Ba2CdGeO5 in Pmm2, No. 25, under 6 GPa by revPBE -> DOS within ~0.2 eV of EF 0.166 states/eV per atom